First-principles data

Task: estimate the HSEsol result for the (110) facet of In₂GaAlSe₆ (C2/c) (8.7 Å film).
Answer: ionization energy 6.49 eV

Task: estimate the vdW-DF-cx result for a slab cut parallel to the (100) plane of HfZrTa₂Si₂ (about 8 Å thick, with V for the outermost Ta).
Answer: density of states within about 0.2 eV of the Fermi energy 1.099 states/eV per atom